DFT results

- Cu8Au2Ge (space group C2/m): r2SCAN volume-normalized absorption cross section of a small nanosphere in water (400–700 nm) 21 μm²/μm³, volume-normalized absorption cross section of a small nanosphere in water (700–1350 nm) 3.3 μm²/μm³
- Y5ScSe6 (space group C2/m): r2SCAN volume-normalized absorption cross section of a small nanosphere in water (400–700 nm) 53 μm²/μm³, volume-normalized absorption cross section of a small nanosphere in water (700–1350 nm) 5.6 μm²/μm³